First-principles data

formula, symmetry, functional, calculated band gap [eV]
CaAl2As2, R-3m, r2SCAN, 0.49